First-principles data

Bi4Pt3Sr3 (space group I-43d, No. 220) | r²SCAN+rVV10 | mean atomic volume: 27.3 Å^3/atom
L12 GaPu3 | r2SCAN | mean atomic volume: 24.5 Å^3/atom